Simulation summary

* tetragonal CrAlSbO₆ (space group #102), double counting: following, kelvin: 600: PBEsol+DMFT at 600 K, paramagnetic computed energy gap of the paramagnetic state from dynamical mean-field theory 0.4 eV, maximum persistent local moment μ_loc (one Cartesian component, paramagnetic DMFT) 2.0 Bohr magnetons, largest single-axis instantaneous local moment from dynamical mean-field theory 2.33 Bohr magnetons
* clinopyroxene MnCaSi₂O₆, double counting: following, kelvin: 600: PBEsol+DMFT at 600 K, paramagnetic computed energy gap of the paramagnetic state from dynamical mean-field theory 4.8 eV, maximum persistent local moment μ_loc (one Cartesian component, paramagnetic DMFT) 4.9 Bohr magnetons, largest single-axis instantaneous local moment from dynamical mean-field theory 4.87 Bohr magnetons